Simulation summary

| Compound | Case | Functional | Remark | Mean H-Ag ICOHP (added H bonded to 3 Ag, in an fcc hollow) [eV] | Mean H-Ag bond order ICOBI (added H bonded to 3 Ag, in an fcc hollow) |
|---|---|---|---|---|---|
| Ag(111) slab, initially bare, with H surface coverage of 4.6 atoms per square nanometre | A = 0.86 nm² per surface cell | r²SCAN+rVV10 | from a provisional projection | -1.22 | 0.18 |